Formula	Space group	System	Functional	Remark	Result
rhombohedral Sb	R-3m	Ni substituting for Sb, 1 in 32	MN12-SX	-	density of states within about 0.4 eV of the Fermi energy 0.237 states/eV per atom
Si$_3$C	P$\bar{6}$m2	point defect N$_\text{C}$, 1/8 substitution	HSE06	doubtful	density of states within about 0.4 eV of the Fermi energy 0.124 states/eV per atom
gersdorffite (NiAsS)	P2$_1$3	neutral point defect V$_\text{Ni}$, supercell of 24 atoms	PBEsol	-	density of states within about 0.4 eV of the Fermi energy 0.408 states/eV per atom
Zr$_2$Ti$_3$VC$_6$	P4/mmm	point defect Nb$_\text{Ti}$ (site 2 of 2), 1/12 substitution	r2SCAN+SOC	-	density of states within about 0.4 eV of the Fermi energy 0.271 states/eV per atom
In$_5$Sn$_2$	C2/m	neutral point defect V$_\text{Sn}$, supercell of 28 atoms	HSE06	-	density of states within about 0.4 eV of the Fermi energy 0.418 states/eV per atom
HfOsP	P31m	point defect Se$_\text{P}$ (next to 6 Hf and 3 Os), 1/9 substitution	HSE06	-	density of states within about 0.4 eV of the Fermi energy 0.319 states/eV per atom
La4AgAu3	Pm	-	PBEsol	-	density of states within about 0.4 eV of the Fermi energy 0.877 states/eV per atom; excess enthalpy over a mechanical mixture of Pnma LaAu and Pnma LaAg -2.824 meV atom⁻¹
Rh5PtAl6	Cmmm	-	HSE12s	-	density of states within about 0.4 eV of the Fermi energy 0.230 states/eV per atom
Y4Ge2N	I4/mmm	-	PBEsol	-	density of states within about 0.4 eV of the Fermi energy 0.603 states/eV per atom
Mg$_3$YPd$_4$	P4/mmm	point defect Lu$_\text{Y}$, 1/4 substitution	HSE06	-	density of states within about 0.4 eV of the Fermi energy 0.305 states/eV per atom
ordered Sn$_{0.2}$Ge$_{0.8}$	Cm	neutral point defect V$_\text{Ge}$ (site 3 of 8), supercell of 30 atoms	r2SCAN+rVV10	doubtful: a label or description may not fit the structure that was computed	density of states within about 0.4 eV of the Fermi energy 0.207 states/eV per atom
FeIr$_3$	Pm$\bar{3}$m	-	optB86b-vdW+SOC	-	density of states within about 0.4 eV of the Fermi energy 1.215 states/eV per atom; largest orbital moment magnitude on any atom 0.059 Bohr magnetons
Ca$_5$Si$_2$Bi	Fmmm	neutral point defect Ca$_\text{Bi}$, supercell of 32 atoms	LDA	-	density of states within about 0.4 eV of the Fermi energy 0.489 states/eV per atom
ordered Ba$_{0.5}$Sr$_{0.5}$Zn	R3m	neutral point defect Zn$_\text{i}$, supercell of 28 atoms	r2SCAN+SOC	-	density of states within about 0.4 eV of the Fermi energy 0.903 states/eV per atom
Sc6PTe3Se2	C2/m	-	HSEsol	-	density of states within about 0.4 eV of the Fermi energy 0.336 states/eV per atom
ordered Ta$_{0.75}$Nb$_{0.25}$C	R$\bar{3}$m	-	r2SCAN+SOC	-	density of states within about 0.4 eV of the Fermi energy 0.314 states/eV per atom
TiRhSi	Pnma	-	PBEsol	-	density of states within about 0.4 eV of the Fermi energy 0.729 states/eV per atom
D022 TaAl3	I4/mmm	Pd substituting for Ta, 1 in 9	OFR2	-	density of states within about 0.4 eV of the Fermi energy 0.217 states/eV per atom
Cu$_3$AsS$_4$	P$\bar{4}$3m	point defect Se$_\text{S}$, 1/16 substitution	mBEEF	-	density of states within about 0.4 eV of the Fermi energy 0.359 states/eV per atom
K2Mo3As3	P-6m2	neutral H interstitial, 32-atom cell	rev-vdW-DF2	-	density of states within about 0.4 eV of the Fermi energy 0.468 states/eV per atom
B2 NiMn	-	point defect Rh$_\text{Ni}$, 1/16 substitution	r2SCAN+rVV10	-	density of states within about 0.4 eV of the Fermi energy 0.440 states/eV per atom; electron spin polarization in an energy window around E$_F$ -27.22 %; total spin magnetic moment of the cell 76.42 Bohr magnetons; maximum local spin moment 3.866 Bohr magnetons
TaW$_6$Al	P4/mmm	neutral point defect V$_\text{Al}$, supercell of 32 atoms	r2SCAN	-	density of states within about 0.4 eV of the Fermi energy 0.676 states/eV per atom
Nb$_2$TiC$_3$	C2/m	-	SCAN+rVV10	-	density of states within about 0.4 eV of the Fermi energy 0.319 states/eV per atom
TiMo2	I4/mmm	Zr substituting for Ti, 1 in 9	r2SCAN	-	density of states within about 0.4 eV of the Fermi energy 0.842 states/eV per atom
CaIr$_2$In$_7$	I4/mmm	-	r2SCAN	-	density of states within about 0.4 eV of the Fermi energy 0.478 states/eV per atom
La$_2$Ir$_3$NiP$_4$	P$\bar{4}$m2	-	vdW-DF2	-	density of states within about 0.4 eV of the Fermi energy 0.558 states/eV per atom
Ba$_2$MgZn$_3$Si$_4$	P$\bar{4}$m2	point defect Ga$_\text{Zn}$ (4-fold site), 1/12 substitution	PBEsol	-	density of states within about 0.4 eV of the Fermi energy 0.236 states/eV per atom
Ge$_5$Si$_2$C	Cmm2	point defect B$_\text{C}$, 1/4 substitution	r2SCAN	doubtful	density of states within about 0.4 eV of the Fermi energy 0.195 states/eV per atom
TiRuNiAl	Pmmm	point defect Ir$_\text{Ru}$, 1/8 substitution	PBEsol	-	density of states within about 0.4 eV of the Fermi energy 0.698 states/eV per atom
Ca$_2$Rh$_4$GaSn$_3$	C222	-	HSE06	-	density of states within about 0.4 eV of the Fermi energy 0.386 states/eV per atom
Mg2In9Ga	P4/mmm	neutral In interstitial, 24-atom cell	optB88-vdW	doubtful	density of states within about 0.4 eV of the Fermi energy 0.388 states/eV per atom
Zr$_3$AlC$_2$ MAX phase	-	point defect Pb$_\text{Zr}$ (6-fold site), 1/18 substitution	r2SCAN	-	density of states within about 0.4 eV of the Fermi energy 0.323 states/eV per atom